Relaxed structures from a DFT study of Si on Hf's site next to Sn on Hf's site in HfO2 (P21/c)

They can include metastable forms, forms that only their symmetry keeps from distorting, and reference structures, such as a clean host or a free molecule. Many lattices were held, and may come from another functional. Learned potentials proposed many of the starting structures, and made any amorphous part.

A supercell with the defect (46 Hf, 96 O, 1 Si and 1 Sn atoms, charge +1, net moment 1 μB), relaxed in HSE06:
144
Lattice="-4.2489 10.3633 -5.2169 4.2489 10.3633 5.2169 11.0918 -5.1816 -5.2374" pbc="T T T"
Si 8.2 5.779 -8.66
O 6.577 6.181 -8.68
O 6.586 8.814 -7.692
O 6.533 3.72 -7.647
O 8.5 0.894 -7.05
O 3.43 6.112 -7.094
O 8.482 6.225 -7.084
O 8.485 11.224 -7.063
Hf 5.069 4.867 -6.774
Hf 5.064 10.139 -6.767
Hf 7.291 2.36 -6.319
Hf 2.196 7.55 -6.319
Sn 7.371 7.711 -6.146
O 9.012 -1.687 -6.028
O 3.872 3.495 -5.987
O 8.99 3.519 -6.017
O -1.223 8.684 -6.001
O 3.884 8.677 -6.003
O 9.077 8.711 -5.959
O 10.733 -3.8 -5.571
O 5.821 6.475 -5.559
O 10.851 1.275 -5.364
O 10.868 11.602 -5.357
O 5.738 1.263 -5.338
O 10.846 6.437 -5.331
O 0.597 6.485 -5.32
O 0.614 11.637 -5.332
O 5.726 11.616 -5.338
O 6.185 3.933 -5.072
O 1.088 9.122 -5.096
O 6.224 9.136 -5.096
O 2.965 6.856 -4.468
O 8.055 1.713 -4.42
O 8.093 6.887 -4.399
O -2.199 12.052 -4.43
O 2.923 12.081 -4.418
O 8.076 12.06 -4.443
Hf 9.774 -2.386 -4.212
Hf -0.509 8.02 -4.157
Hf 4.627 8.005 -4.154
Hf 9.814 13.214 -4.155
Hf 4.643 2.805 -4.121
Hf 9.762 2.788 -4.144
Hf 9.825 8.007 -4.09
Hf -0.414 13.206 -4.125
Hf 4.649 13.173 -4.138
Hf 6.882 0.211 -3.706
Hf 12.02 0.222 -3.727
Hf 1.75 5.41 -3.702
Hf 6.897 5.376 -3.712
Hf 11.995 5.387 -3.692
Hf 1.745 10.597 -3.701
Hf 6.899 10.612 -3.683
Hf 11.993 10.591 -3.715
Hf 6.871 15.757 -3.703
O 8.608 -0.875 -3.427
O 3.447 4.285 -3.385
O 8.585 4.289 -3.406
O 3.434 9.46 -3.406
O 8.579 9.462 -3.386
O -1.842 9.679 -3.391
O 8.542 14.634 -3.411
O 3.475 14.683 -3.412
O 10.432 1.268 -2.752
O 5.32 6.499 -2.816
O 10.426 11.636 -2.755
O 5.314 1.332 -2.728
O 0.195 6.539 -2.737
O 10.423 6.5 -2.722
O 0.167 11.712 -2.717
O 5.303 11.699 -2.728
O 5.311 16.879 -2.718
O 5.788 -1.334 -2.5
O 5.777 3.847 -2.486
O 10.878 3.811 -2.516
O 0.676 3.857 -2.496
O 5.76 9.023 -2.515
O 10.92 9.015 -2.5
O 0.535 9.054 -2.512
O 0.681 14.218 -2.501
O 5.777 14.219 -2.496
O 2.526 0.906 -1.839
O 7.616 0.87 -1.818
O 7.613 6.04 -1.818
O 12.733 6.047 -1.845
O 2.51 6.081 -1.84
O 2.479 11.225 -1.818
O 7.623 11.257 -1.814
O 2.491 16.428 -1.806
Hf 4.226 -0.206 -1.54
Hf -0.896 4.981 -1.531
Hf 4.221 4.974 -1.545
Hf 9.333 4.951 -1.528
Hf 4.214 10.146 -1.54
Hf -0.88 10.159 -1.451
Hf 9.342 10.155 -1.536
Hf 4.201 15.346 -1.53
Hf -0.864 15.357 -1.526
Hf 1.361 2.397 -1.142
Hf 6.443 2.375 -1.091
Hf 11.549 2.352 -1.081
Hf 11.561 7.536 -1.093
Hf 1.313 7.555 -1.101
Hf 6.46 7.564 -1.117
Hf 1.332 12.743 -1.078
Hf 6.421 12.743 -1.089
Hf 1.294 17.974 -1.081
O 3.04 3.486 -0.769
O 8.146 3.46 -0.8
O 13.192 3.486 -0.807
O 3.012 8.661 -0.81
O 8.158 8.65 -0.804
O 3.042 13.82 -0.811
O 4.888 6.454 -0.16
O 9.994 6.437 -0.119
O 4.866 11.626 -0.13
O 0.169 19.419 -0.02
O 0.249 3.94 0.122
O 5.351 3.94 0.118
O 10.447 3.92 0.105
O 0.235 9.106 0.11
O 5.347 9.117 0.073
O 10.47 9.107 0.104
O 0.271 14.279 0.13
O 5.336 14.31 0.108
O 2.085 6.86 0.755
O 7.185 6.915 0.785
O 12.327 6.878 0.766
O 2.07 12.07 0.796
O 7.179 12.082 0.779
O 2.05 17.315 0.82
Hf 3.803 7.983 1.04
Hf 8.903 7.994 1.073
Hf 3.78 13.172 1.075
Hf 6.028 5.423 1.523
Hf 6.01 10.579 1.502
O 2.595 4.265 1.837
O 2.59 9.438 1.807
O 7.727 9.492 1.805
O 2.624 14.684 1.806
O 4.432 6.523 2.469
O 4.455 11.703 2.472
O 4.936 9.027 2.65
Hf 3.349 10.066 3.669
